HSE06 run on strontium chlorovanadate (space group P63/m) finished: calculated E_gap = 5.59 eV
HSE06 run on Rb3Na(CO3)2 (space group P-3m1) finished: calculated E_gap = 5.13 eV
r2SCAN run on ScZrRhIr (space group F-43m) finished: calculated E_gap = 0.00 eV
HSE06 run on TbCuS2 (space group P21/c) (remark: 4f levels left out) finished: calculated E_gap = 2.18 eV
r2SCAN run on Rh9Ir2Zn (space group P4/mmm) finished: calculated E_gap = 0.00 eV
HSE06 run on In2O(AsO4) (space group P-1) finished: calculated E_gap = 2.85 eV
HSE06 run on bismuth orthoborate (space group R3m) finished: calculated E_gap = 4.46 eV
HSE06 run on K2(H2O2)(C2O4) (space group C2/c) finished: calculated E_gap = 5.38 eV